Simulation summary

According to HSE06 on r2SCAN geometries, an O atom (bonded to 1 Ga and 2 Zn; 3.19 Å from the defect) at interstitial H (charge +1; as a hydroxyl; nearest metals Zn at 2.2 Å, Ga at 2.4 Å, Zn at 2.4 Å, In at 2.6 Å and In at 2.8 Å) in amorphous multicomponent oxide with In, Ga and Zn cations in a mole ratio of 2:1:1 (remark: such values missed their lab check; a learned potential made the glass; the sign means little, as η is near 1) has a C_Q(¹⁷O) of 4.68 MHz.